{"compound": "silver antimony diselenide (AgSbSe₂)", "space_group": "C2/c", "method": "r2SCAN+rVV10 shifted to the HSE06 gap", "refractive index at 589 nm (along b)": 4.62, "refractive index at 589 nm (at 13° from a)": 4.71, "refractive index at 589 nm (at 20° from c)": 6.96}
{"compound": "Pt₁₂Si₅", "space_group": "I4/m", "method": "DFT-r2SCAN", "states at the Fermi level per eV per atom of its element (Pt 5d)": 0.32, "states at the Fermi level per eV per atom of its element (Si 3p)": 0.23}
{"compound": "Li2U3V2O15", "space_group": "I41/amd", "method": "DFT-r2SCAN", "field gradient Vzz (Li) [×10²¹ V/m²]": 0.22, "field gradient's asymmetry (Li)": 0.99, "quadrupole coupling size (Li) [MHz]": 0.210, "highest NQR line (Li) [MHz]": 0.121, "field gradient Vzz (V) [×10²¹ V/m²]": 4.31, "field gradient's asymmetry (V)": 0.38}
{"compound": "VRu₃Ir", "space_group": "P2₁/m", "method": "DFT-r2SCAN", "states at the Fermi level [per eV per atom]": 0.80}
{"compound": "Pd₂Pt₉Zn", "space_group": "P4/mmm", "method": "DFT-r2SCAN", "plasma frequency [eV]": 5.30, "rms Fermi velocity [×10⁵ m/s]": 3.57, "resistivity times mean free path [×10⁻¹⁶ Ω m²]": 7.38, "lowest plasma frequency [eV]": 4.32, "highest plasma frequency [eV]": 5.72, "resistivity times mean free path along best axis [×10⁻¹⁶ Ω m²]": 6.57}
{"compound": "Y₄RuIr₂", "space_group": "R3̄m", "method": "DFT-r2SCAN", "interband ε2 (3 eV)": 10, "interband ε2 (5 eV)": 10}
{"compound": "Rb₇Au₅O₂", "space_group": "Immm", "method": "DFT-r2SCAN", "mean Bader charge (Rb) [e]": 0.79, "mean Bader charge (Au) [e]": -0.61, "mean Bader charge (O) [e]": -1.24}
{"compound": "LiEuP₃O₉", "space_group": "P1̄", "method": "DFT-r2SCAN", "energy above hull [meV/atom]": 21, "cohesive energy [eV/atom]": 5.43, "density [g/cm³]": 3.76}
{"compound": "ordered Ni₃Ge₀.₂₅Si₀.₇₅", "space_group": "P4/mmm", "method": "DFT-r2SCAN", "unscreened plasma energy of free electrons [eV]": 1.91, "least unscreened plasma energy over polarisations [eV]": 1.81, "lowest plasmon [eV]": 19.73, "plasmonic quality −ε1/ε2 at 633 nm": 0.46, "sunlight absorbed by an opaque piece [%]": 33, "daylight through a 10 nm film [%]": 17}
{"compound": "BaPd₄Ge", "space_group": "C2/m", "method": "DFT-r2SCAN", "mean Bader charge (Ba) [e]": 1.29, "mean Bader charge (Pd) [e]": -0.40, "mean Bader charge (Ge) [e]": 0.33}
{"compound": "Ni6SiSe2", "space_group": "I4mm", "method": "DFT-r2SCAN", "field gradient Vzz (Si) [×10²¹ V/m²]": -1.01, "field gradient's asymmetry (Si)": 0.01}
{"compound": "Hf₆O", "space_group": "P3̄1m", "method": "DFT-r2SCAN", "mean interband ε2 from 800 to 2500 nm": 32}
{"compound": "K₂NaNpCl₆", "space_group": "P2₁/c", "method": "r2SCAN+U", "quadrupole coupling size (Na) [MHz]": 0.324, "highest NQR line (Na) [MHz]": 0.170}
{"compound": "Mn₂CoAu", "space_group": "P4/mmm", "method": "DFT-r2SCAN", "permittivity at 633 nm (ε1)": 2.4, "permittivity at 633 nm (ε2)": 17}
{"compound": "Pd₃SnTe", "space_group": "Pmc2₁", "method": "DFT-r2SCAN", "plasma frequency [eV]": 3.46, "rms Fermi velocity [×10⁵ m/s]": 4.58, "resistivity times mean free path [×10⁻¹⁶ Ω m²]": 19.9, "lowest plasma frequency [eV]": 2.94, "highest plasma frequency [eV]": 4.00, "resistivity times mean free path along best axis [×10⁻¹⁶ Ω m²]": 15.3}
{"compound": "Zr2Nb4C3As3", "space_group": "C2/c", "method": "DFT-r2SCAN", "resistivity times mean free path along worst axis [×10⁻¹⁶ Ω m²]": 31.1}
{"compound": "dihafnium nitride (Hf₂N)", "space_group": "P3̄m1", "method": "DFT-r2SCAN", "permittivity at 633 nm (ε1)": 5.8, "permittivity at 633 nm (ε2)": 12}
{"compound": "Fr₄HfSe₄", "space_group": "I4̄2m", "method": "r2SCAN+rVV10", "mean Bader charge (Fr) [e]": 0.79, "mean Bader charge (Hf) [e]": 1.93, "mean Bader charge (Se) [e]": -1.27}
{"compound": "SrIr₂Ga₂", "space_group": "P4/nmm", "method": "DFT-r2SCAN", "unscreened plasma energy of free electrons [eV]": 3.78, "least unscreened plasma energy over polarisations [eV]": 2.43, "lowest plasmon [eV]": 13.40, "plasmonic quality −ε1/ε2 at 633 nm": 0.09, "sunlight absorbed by an opaque piece [%]": 41, "daylight through a 10 nm film [%]": 21}
{"compound": "Fr₃VOF₅", "space_group": "I4mm", "method": "DFT-HSE06", "calculated least direct gap [eV]": 4.11, "calculated band gap with spin-orbit coupling [eV]": 4.11}
{"compound": "clinohedrite (CaZnSiO₄·H₂O)", "method": "DFT-r2SCAN", "gap slope with pressure [meV/GPa]": 51.9, "calculated gap slope with log volume [eV]": -4.94, "calculated least direct gap slope with log volume [eV]": -4.94, "hydrostatic bulk modulus [GPa]": 95.2}
{"compound": "Ag5NpS5", "space_group": "C2/m", "method": "DFT-r2SCAN", "states at Fermi level with spin-orbit coupling [per eV per atom]": 0.27}
{"compound": "Ra4Ce3O10", "space_group": "I4/mmm", "method": "DFT-r2SCAN", "volume [Å³ per atom]": 18.7}
{"compound": "Cr3RhN", "space_group": "Pm-3m", "method": "DFT-r2SCAN", "calculated band gap [eV]": 0.00}